| crystal | space group | case | functional | remark | formation enthalpy [eV per atom] |
|---|---|---|---|---|---|
| Hf4TaNbSe6Te6 | P1, No. 1 | - | SevenNet-0 (machine-learned potential) | doubtful: it includes the strain energy of another functional's geometry | -0.9 |
| Ti3Ru | Immm, No. 71 | - | HSE06 | doubtful: it includes the strain energy of another functional's geometry | -0.5 |
| ScPdNiGa | F-43m | - | r²SCAN-L | doubtful: it includes the strain energy of another functional's geometry | -0.7 |
| MgNb2Ir2 | P4/mbm | - | PET-OMat-S (machine-learned potential) | - | -0.4 |
| AgInSTe | Cc | - | PBEsol | - | -0.3 |
| Au6AgIn2 | P42/mnm | - | GAM | doubtful: it includes the strain energy of another functional's geometry | 0.0 |
| Hf4Se | I-42d, No. 122 | - | HSE06 | doubtful: it includes the strain energy of another functional's geometry | -0.5 |
| Mo2Pd10Cu3Ag | Amm2 | - | MACE-MPA-0 (machine-learned potential) | - | -0.1 |
| BaYAgSe3 | Cmcm, No. 63 | - | r²SCAN+rVV10 | - | -1.8 |
| CsRbY2Se4 | P-6m2 | - | PBEsol | - | -1.8 |
| Pt3Sn2SeS9 | Cm, No. 8 | 2D sheet, 1 layer | MACE-MPA-0+D3(BJ) (machine-learned potential) | - | -0.4 |
| Sc3RhNi2SiGe2 | Amm2, No. 38 | - | PET-OMat-S (machine-learned potential) | - | -0.9 |